Computed values

HSE06 ΔSCF on r2SCAN+rVV10 geometries gives a Ti atom (bonded to 4 Cl, and to O of the surface) of intact adsorbed TiCl4 on hydroxylated anatase TiO2(001), with 4.7 terminal OH per nm² (coverage 0.78 per nm²) (remark: its lab check passed, but had no case like this; the real surface's full reconstruction is left out; its calibration, in a metal, may not carry over; a bond of the surface opens; less sure, as electrons probably drifted into a level that the hole pulls down; less sure for a transition metal in a compound) an EB(Ti 2p3/2) (adsorbate-free surface E_vac = 0, calibrated to one experimental line) of 463.77 eV. ωB97M-V/SMD//B3LYP-D4 predicts that B-O hydrolysis in [BF3-OSiH3]⁻, a cluster representing borosilicate glass (aq) (direct mechanism in pure water, no adduct, 3 extra explicit H2O) (remark: this method missed its lab check; the change with temperature is unreliable) has an effective activation Gibbs energy at 80 °C (maximum rise above the lowest preceding minimum, reactants included) of 164.8 kJ/mol, a log10 of the Eyring rate constant per bond (s⁻¹) in pure water at 80 °C of -11.5, an effective activation Gibbs energy at 160 °C (maximum rise above the lowest preceding minimum, reactants included) of 174.9 kJ/mol and a log10 of the Eyring rate constant per bond (s⁻¹) in pure water at 160 °C of -8.1. DD-PBE0 on HSE06 geometries gives mercury at the magnesium position in rock-salt magnesia (charge +1, spin 1/2, about D4h symmetry, nucleus: Mg with 6 O at 2.05 to 2.10 Å, 4.26 Å from the atom with the most spin, mean of 4 alike) a ²⁵Mg NQCC of 0.93 MHz and a Voronoi atomic spin population ρ of 0.006 electrons. HSE06 ΔSCF on r2SCAN+rVV10 geometries gives a surface Ge atom (bonded to 3 Ge, and to Mg of the adsorbate; 0.1 Å above the adsorbate-free surface's top heavy atom) beside the adsorbed product of the step Ge-H* + MgCp2 → Ge-Mg(C5H5)* + CpH on H–Ge(100)(2×1) with one Ge–H bond per dimer atom (adsorption density 0.78 nm⁻²) (remark: its lab check passed, but had no case like this; a 3p hole stands in for the 3d one; the product may have lower forms) an EB(Ge 3d5/2) (adsorbate-free surface E_vac = 0, calibrated to one experimental line) of 33.43 eV and a Ge 3d5/2 CLS relative to the substrate component of -0.27 eV. rev-vdW-DF2 on r2SCAN+rVV10 geometries gives a single Ar atom on free-standing single-layer 1H-MoSe2 with a monovacancy in the upper Se plane (remark: r2SCAN+rVV10 missed its lab check on the few such cases measured) an upper-side physisorption binding energy, negative if binding is favourable of -0.135 eV and an adsorption energy (in its physisorption well on the way out below, negative if bound) of -0.085 eV. r2SCAN+rVV10 gives a substrate-free HfO2 film 5 cation layers thick, cut parallel to the (-111) plane of the monoclinic P21/c crystal (1 HF adsorbed on each surface per 44 Å² cell) (remark: not checked against measurements; sensitive to the arrangement of H; the k-mesh can miss a band edge) an average bulk-based EA of the two surfaces of 2.33 eV. r²SCAN predicts that polar orthorhombic (Pca21) ZrO2 with In on 6.25% of the cation sites and compensating vacancies on 1.56% of the O sites (clamped to the polar phase's (111) plane at -2% biaxial strain, in its own lowest orientation, one quasi-random Zr30In2O63 cell) (remark: not checked against measurements) has an energy relative to the polar orthorhombic Pca2_1 film of 0.0 meV per formula unit. r2SCAN ΔSCF on r2SCAN+rVV10 geometries gives an O atom (in CHO2; bonded to C, and to Y of the surface) of reacted HCOOH (split into CHO2 (on Y) and H (on O)) on fluorinated bixbyite Y2O3(111), with 3.1 bridging F per nm² (coverage 0.52 per nm²) (remark: its lab check passed, but had no case like this; other products may be lower) an EB(O 1s) (adsorbate-free surface E_vac = 0, calibrated to one experimental line) of 537.04 eV, an O 1s CLS relative to the substrate component of 3.06 eV, an O 1s initial-state shift vs. the substrate line of 1.68 eV and a final-state term of ΔEB(O 1s) relative to the substrate peak of 1.38 eV. B3LYP-D4/C-PCM gives the intermediate in the aqueous cleavage of the Mo-O bond of MoO2(OH)-OMoO2OH (a cluster model of MoO3) by HF (4 further explicit waters, etchant at 1 mol/L, a path on which the metal first binds the new group; at this point: with the bond whole and a new group other than water on the metal) a d(Mo–O) for the bond to the leaving group of 1.943 Å, a d(Mo–F) of the new bond of 1.921 Å and an angle subtended at the central atom by the added group and the leaving group of 152 deg. LAK on r2SCAN geometries gives an O atom (bonded to 3 In and 1 Ga; 2.99 Å from the defect) (the higher in coupling of 2 such) at an O vacancy (charge 0; the missing O was bonded to 3 In and 1 Ga; nearest metals In at 1.9 Å, In at 2.1 Å, In at 2.4 Å, Ga at 2.4 Å and Ga at 3.7 Å) in a-In–Ga–Zn–O with cation ratio In:Ga:Zn = 3:2:1 (remark: such values missed their lab check; a learned potential made the glass; it may ionize in a larger cell) a C_Q(¹⁷O) of 2.79 MHz. PBE0-D3(BJ) on r2SCAN+rVV10 geometries gives the reaction Si-Si + H2 → Si-H + H-Si of one molecule with one Si-Si bond in silicon-rich amorphous SiN:H containing 13 at.% hydrogen (modeled as Si52N56H16) (local environment of one typical 2.37 Å bond: 1 H, 2 N and 1 Si around the attacked Si, 2 N and 2 Si around the departing Si, with angles of 105°, 115° and 124° to the bond at the latter) (remark: the glass is a bond-switching model; the highest of 2 saddles; a higher saddle may lie on the way) a theoretical zone-center band gap of the transition-state supercell of 3.25 eV. DD-RSH-CAM gives iridium at the gallium position in gallium aluminum phosphide (Ga3AlP4) (P-43m, no. 215) (alloy with an ordered atomic arrangement) (remark: spin-orbit coupling matters here, and is left out; less sure for a partly filled d or f shell; a lower state may be missing) a (+1/0) level relative to the valence band maximum of 0.75 eV, a (+1/0) level's depth below the conduction band minimum of 1.62 eV, a (0/-1) level relative to the valence band maximum of 1.38 eV and a (0/-1) level's depth below the conduction band minimum of 0.99 eV. DD-PBE0 on HSE06 geometries predicts that nitrogen at the oxygen position neighboring nitrogen at the oxygen position in InGaZnO4 (indium gallium zinc oxide) (P2/m, no. 10) (Ga and Zn ordered in rows, charge +2, spin 1, on the O site with 2 Ga and 2 Zn at a mean 1.99 Å and the O site with 3 In and 1 Zn at a mean 2.12 Å, about C1 symmetry, nucleus: Zn with 3 O at 1.96 to 2.00 Å and 1 N at 2.08 Å, 2.83 Å from the atom with the most spin) (remark: the ground state is unsure) has a ⁶⁷Zn quadrupolar coupling constant CQ of 13.4 MHz and a Voronoi atomic spin population ρ of 0.051 electrons. GGA-PBEsol gives GaInS3 monolayer, α-In2Se3 structure, sulfur-gallium-sulfur-indium-sulfur from the bottom (polar form = fourfold metal below, reversed form = fourfold metal above, evaluated at the polar form's lattice) (remark: not checked against measurements) a VB edge position relative to E_vac on the upper side of -5.699 eV and a CBM vs. vacuum (top surface) of -4.116 eV. r²SCAN predicts that an H atom (of a hydroxyl; nearest O at 0.972 and 2.59 Å; its O has Zn at 2.11 Å (which has 4 O), In at 2.35 Å (6 O), In at 2.44 Å (6 O)) at interstitial H (charge +1; as a hydroxyl; nearest metals Zn at 2.4 Å, In at 2.8 Å, In at 2.8 Å, In at 2.9 Å and In at 3.2 Å) in amorphous InZnO_x (In/Zn = 2/1) (remark: such values missed their lab check, which had only other elements; a learned potential made the glass) has a C_Q (e²qQ/h) of ²H of 0.288 MHz and an electric field gradient asymmetry parameter of 0.02. rev-vdW-DF2 predicts that the reaction Rh(hfac)(CO)2* → Rh(CO)2* + hfac* on Rh(111) precovered with 23.5 B per nm² (1.57 nm² cell, hfac: hexafluoroacetylacetonate) (remark: the layer has a lower arrangement that the search missed; the saddle has no imaginary mode on a rigid slab; the surface itself rearranges; the search may have missed a lower arrangement of the layer; DFT didn't follow the whole path; an earlier saddle may be higher) has a TS Rh···O distance (bond cleavage) of 2.58 Å, a net atomic Bader charges summed over the adsorbate in the transition state of -3.00 e and a ZPE correction to Ea,fwd of -0.02 eV.